Simulation summary

## ZrW$_2$Se$_8$ in P$\bar{3}$m1, No. 164
r2SCAN+rVV10 results
hole conductivity effective mass (directional harmonic mean): 0.559 mₑ